Calculated properties

crystal	theory	overpotential for the oxygen reduction reaction [V]	overpotential η of hydrogen evolution [V]
Pt/Ir/Pt(111) sandwich structure with a lattice strain of −1%	RPBE with the computational hydrogen electrode	0.586	0.10
Rh/Ir(111) at +1% strain	RPBE with the computational hydrogen electrode	1.16	0.30